Calculated properties

gas-phase dissociation NbHEt4⁺ (rearranged) → NbEt4⁺ (rearranged) + H | ωB97M-V//ωB97X-D3(BJ) (remark: not checked against measurements) | ΔE$_{diss}$(0 K) 2.37 eV
MeCpH → MeCp + H step on Rh(100), all species adsorbed, MeCpH: 1-methylcyclopentadiene | optB88-vdW//rev-vdW-DF2 (remark: not checked against measurements) | reaction energy for separately adsorbed reactants and products -0.70 eV
bixbyite indium oxide, pair made of Hf on the In site and Mg on the In site, charge +1, spin 1/2, on the In site with 6 O at a mean 2.18 Å and the In site with 6 O at a mean 2.19 Å, about C1 symmetry, nucleus: Hf with 6 O at 2.04 to 2.18 Å, part of the defect, 4.98 Å from the atom with the most spin | HSE (remark: the isotropic part lacks core polarization) | ¹⁷⁷Hf isotropic hyperfine parameter a$_{iso}$ -0.04 MHz | ¹⁷⁷Hf anisotropic hyperfine parameter b (A∥ = a + 2b) 0.07 MHz
scandium trialuminide (space group Pm$\bar{3}$m), L12 structure, in shear on (110) along [1-10], other stresses relaxed | r²SCAN | strain perpendicular to the slip plane at a shear strain of 19.2% 1.2 % | strain perpendicular to the slip plane at a shear strain of 21% 1.3 %
reaction Ru(C6H6)(chd)* → Ru(chd)* + C6H6* on Al-terminated RuAl(100) precovered with 6.2 CH3 per nm², 1.61 nm² cell, chd: 1,3-cyclohexadiene | RPBE//rev-vdW-DF2 (remark: the reactant is unbound in this method, so this means little) | activation energy from the adsorbed reactant 2.80 eV
W(110) (clean), band of the antisymmetric C-H stretch of CH2 bonded to C and S (mixed with the antisymmetric C-H stretch of CH3 bonded to C; one mode per cell) at the reacting site after the step EtSH → SEt* + H* (EtSH dissociates at a bond to H), 1.1 nm² cell | r2SCAN+rVV10 (remark: the product may have lower forms) | avg. bond length (stretching bonds) 1.092 Å | bond-projected interatomic force constant in Cartesian coordinates 30.6 eV/Å² | proportion of the band due to the named motion 77 %
the reaction Ru(C2H5)Cp(CO)2* → Ru(C2H5)(CO)2* + (Cp)* on Ru(0001) precovered with 5.0 O per nm², 1.59 nm² cell | optB88-vdW//rev-vdW-DF2 (remark: the same calculation in rev-vdW-DF2 missed its lab check on clean surfaces' barriers; the barrier may be too high, as the path starts above the reactants' lowest state; DFT didn't follow the whole path; the clean surface's value is doubtful) | ΔE$_a$,app (covered − clean), with gas-phase reference states 1.09 eV
Sn_n cluster (n = 6) on silylated α-cristobalite SiO$_2$(101) (OSiMe3 coverage 2.4 nm⁻², OH coverage 2.4 nm⁻²), lowest heaped or upright form | r2SCAN+rVV10 (remark: may include a change of the surface itself) | shortest Sn-Sn distance in the cluster 2.86 Å | closest contact with a surface H atom 3.13 Å | net Bader charge of the cluster 0.10 e | net Hirshfeld spin moment of the cluster 0.0 Bohr magnetons | metal–support adhesion energy of the whole cluster, with the free cluster held in its adsorbed shape (positive if bound) 0.49 eV
hafnium diboride (space group P6/mmm), Re interstitial migration | r²SCAN (remark: not checked against measurements; may not be converged with the cell's size) | highest saddle-point energy along the Re diffusion path relative to bulk Re 15.01 eV
3C-SiC (space group F-43m), interstitial Co, charge +1, 2 unpaired electrons, no free-carrier scattering, 1e20 defects/cm³ | r2SCAN + T-matrix and Boltzmann transport (remark: this method missed its lab check on dopants that give free carriers; the defect's scattering is probably a little low; leaves out scattering by the defect's spin or reorientation; may not be converged in the phonon mesh) | phonon thermal conductivity at room temperature including only the defect's force-constant perturbation and not its mass 280 W/(m·K)
aluminum nitride, pair made of Hf on the Al site and Hf on the Al site, charge +1, spin 1/2, about Cs symmetry, nucleus: Al with 4 N at 1.86 to 1.90 Å, 3.15 Å from the atom with the most spin, mean of 2 alike | HSE (remark: the isotropic part lacks core polarization) | principal ²⁷Al hyperfine coupling of smallest magnitude 14.9 MHz | intermediate-magnitude principal component of A(²⁷Al) 15.1 MHz | aluminum-27 A-tensor principal value with the largest magnitude 17.6 MHz
alpha-calcium fluoride, pair made of Na on the Ca site and Na on the Ca site, in its lowest form at each charge | DD-r2SCAN (remark: the supercell may bias an open shell's anisotropy; not checked against measurements) | P$_{min}$ (q = -1, E$_F$ at VBM), lowest principal value of the elastic dipole tensor P$_{ij}$ (P > 0 for expansion) -1.6 eV | intermediate principal value of the elastic dipole tensor (positive = expansive) for charge state -1, Fermi level at the VBM 3.4 eV | elastic dipole tensor, max. principal value (q = -1, E$_F$ at VBM, > 0 for expansion) 3.6 eV
amorphous SiO$_2$ (OH/Si = 1/6, modeled as Si$_{36}$O$_{75}$H$_6$), reaction Si-O + H2S → Si-SH + H-O of one molecule with one Si-O bond, at one 1.61 Å bond picked as typical, with the attacked Si bonded to 4 O, and the leaving O to 2 Si at an angle of 150° to the bond, in the product | r2SCAN+rVV10 (remark: the glass is a bond-switching model) | Si–O distance (attacked atom to leaving atom) 2.88 Å | interatomic distance from the attacked Si center to the S of the reacting molecule 2.13 Å | separation between the incoming molecule's S and the transferred H 2.72 Å | distance between the leaving O and the transferred H 0.97 Å
zinc-blende Si$_{0.5}$Ge$_{0.5}$ (space group F$\bar{4}$3m), pair made of B on the Ge site and a vacant Ge site, an ordered alloy, net spin 0 μB at charge -1 and 1 μB at charge -2, in a metastable form at charge -1 | r²SCAN (remark: the same atoms are lower as another defect; the spin is unsure; the pair isn't bound at some charges) | configuration-coordinate difference ΔQ between the q = -1 and q = -2 equilibrium geometries 1.54 amu^½ Å | largest shift in atomic position between the relaxed -1 and -2 charge states 0.24 Å
the reaction Al(CH3)3* → Al(CH3)2* + CH3* on Al/Co-terminated CoAl(110) precovered with 6.6 CH3 per nm², 0.91 nm² cell | rev-vdW-DF2 (remark: this method missed its lab check on clean surfaces' barriers; the layer rearranges into a higher form than its reference, and a lower one may exist; an adsorbed state may be short-lived; only an estimate, as no saddle converged; DFT didn't follow the whole path) | activation energy of the reverse reaction from the separately adsorbed products 1.62 eV
Cu(111) (clean surface), C atom (bonded to 2 H and 2 C; one of 2 alike) of intact adsorbed (1,3-cyclohexadiene)(methylcyclopentadienyl)iridium, coverage 0.67 per nm² | RPBE ΔSCF on r2SCAN+rVV10 geometries (remark: its lab check passed, but had no case like this; partly dissociated, with a bond stretched by over 18%; a charge-transfer final state, so the main line may lie higher) | BE(C 1s) relative to the Fermi edge with single-line experimental calibration 285.12 eV
IGZO (space group P2/m), Tc on the Ga site, Ga and Zn ordered in rows, charge +1, spin 3/2, about Cs symmetry | r2SCAN on HSE06 geometries | total spin-up minus spin-down population of the Ga atoms 0.04 electrons | total spin-up minus spin-down population of the In atoms 0.02 electrons | total spin-up minus spin-down population of the O atoms 0.65 electrons | total spin-up minus spin-down population of the Tc atoms 2.26 electrons | total spin-up minus spin-down population of the Zn atoms 0.03 electrons
iron adatom on a free-standing trigonal-prismatic (2H) MoTe$_2$ monolayer | r2SCAN+rVV10 (remark: the same atoms are lower as another defect; such values missed their lab check) | E(1+/0) - E$_{VBM}$ 0.51 eV | donor ionization energy (1+/0) 0.67 eV | vacuum-aligned ε(+1/0) -4.57 eV | acceptor ionization energy (0/1−) 1.39 eV | E$_{CBM}$ - E(0/1−) -0.21 eV | vacuum-aligned ε(0/-1) -3.69 eV
a 2-atom Fe cluster on Si(100)-(2×1), with one H on each dimer atom, lowest form found, including any reaction with the surface | HSE06+D3(BJ)//r2SCAN+rVV10 (remark: the same calculation in r2SCAN+rVV10 missed its lab check; an atom lies within the surface; the lowest form lies wholly beneath the top layer; it reacts with the surface, and a lower structure may well be missing) | per-atom dissociation energy of the supported cluster into isolated adatoms 0.12 eV | E$_b$/n relative to isolated gas-phase atoms (positive = bound) 2.24 eV
aqueous-phase hydrolysis of the Si-O linkage by water in the Si(OH)$_3$-OSi(OH)$_3$ cluster representing SiO$_2$, 6 further explicit waters, in pure water, associative path | ωB97M-V/SMD//B3LYP-D4 (remark: this method missed its lab check; the change with temperature is unreliable) | activation free energy at 80 °C (largest rise from the reactants or any earlier minimum) 79.7 kJ mol⁻¹ | base-10 logarithm of the per-bond Eyring rate (s⁻¹) in neat water at 80 °C 1.1 | activation free energy at 160 °C (largest rise from the reactants or any earlier minimum) 99.2 kJ mol⁻¹ | base-10 logarithm of the per-bond Eyring rate (s⁻¹) in neat water at 160 °C 1.0
trinickel aluminide (space group Pm$\bar{3}$m), P in an interstitial position, most stable site, P next to 6 Ni | r²SCAN (remark: run without spin, though r2SCAN would give the crystal moments) | lowest of the three local vibrational mode energies of P (host atoms fixed) 60 meV | P vibrational energy ħω (middle of three modes, frozen host lattice) 60 meV | vibrational quantum hν of P in a rigid host (stiffest of three modes) 60 meV
amorphous In-Zn oxide (In:Zn = 2:1), In atom (bonded to 6 O; 3.28 Å from the defect) at an O vacancy holding two H (charge +2; as one H on metal and a hydroxyl; the missing O was bonded to 4 In; nearest metals In at 1.9 Å, In at 2.4 Å, In at 2.5 Å, In at 2.9 Å and Zn at 3.5 Å) | r²SCAN (remark: such values missed their lab check, which had only other elements; a learned potential made the glass) | C_Q (e²qQ/h) of ¹¹⁵In -337 MHz | quadrupolar asymmetry 0.54
NHN adsorbed on Ir(100) | r2SCAN+rVV10//rev-vdW-DF2 (remark: the same calculation in rev-vdW-DF2 missed its lab check) | ΔE$_{form}$ (ref. NH$_3$(g) and H$_2$(g)) 0.84 eV
fluorinated wurtzite ZnO(0001), with 5.6 bridging F per nm², recoil ejection of Zn from the surface, kick along the outward normal to the Zn atom, which has 3 Zn-O and 2 Zn-F bonds to the surface and lies 1.10 Å below the highest atom, 1.08 nm² cell at 0 K, one trajectory after a recoil of 5.727 eV, the departing fragment being the kicked atoms with any ligands that hung on them, less any that have broken away | r2SCAN molecular dynamics | normal kinetic energy of the departing fragment at 14.23 fs 4.90 eV | normal kinetic energy of the departing fragment at 26.84 fs 3.47 eV | normal kinetic energy of the departing fragment at 44.58 fs 1.89 eV | normal kinetic energy of the departing fragment at 71.58 fs 0.68 eV | normal kinetic energy of the departing fragment at 119.58 fs 0.29 eV | normal kinetic energy of the departing fragment at 173.58 fs 0.35 eV